Calculated properties

## delafossite CuInO2 (R-3m)
r²SCAN+rVV10 results
calculated maximum gap around the Fermi energy: 0.693 eV
calculated HOMO-LUMO gap: 0.693 eV

## monoclinic WMo2S6 (Cm), 2D sheet, number of layers: 1
LDA results
harmonic average of the effective mass of holes over crystal directions: 0.445 m₀